DFT-HSE06 run on orthorhombic Co4Pt3Ni (010) surface (Immm), thickness t = 9.3 Å finished: calculated Eg = 0.00 eV
MS-B86bl run on tetragonal Ta5NbSi4 (P4/m) finished: calculated Eg = 0.00 eV
DFT-r2SCAN run on hexagonal HfPdNiAl (P-6m2) finished: calculated Eg = 0.00 eV
DFT-PBEsol run on monoclinic Cd2SeTe (Cm) (remark: doubtful: the gap is so narrow that the bands may be crossed or inverted) finished: calculated Eg = 0.11 eV
DFT-HSE06 run on rhombohedral CaZrNi2Sb2 (11-20) surface (R3m), thickness t = 4.3 Å finished: calculated Eg = 1.03 eV
N12 run on tetragonal V8Ru (101) surface (I4/mmm), thickness t = 11.2 Å finished: calculated Eg = 0.00 eV
DFT-HSE06 run on monoclinic Cs2TlAs (P21/m) finished: calculated Eg = 0.39 eV
HISS run on tetragonal Rb2NiBr5 (100) surface (I4mm), thickness t = 14.9 Å finished: calculated Eg = 1.16 eV
HSE12 run on trigonal Au2Cu3InSn6 (P-3m1) finished: calculated Eg = 0.00 eV
HISS run on tetragonal La2SnPbO2 (P4mm) finished: calculated Eg = 0.00 eV
AM05 run on MgMnPd6 (I4mm), (100) surface, 3.9 Å film finished: calculated Eg = 0.00 eV
DFT-HSE06 run on monoclinic LiBiS (P21/m) finished: calculated Eg = 0.00 eV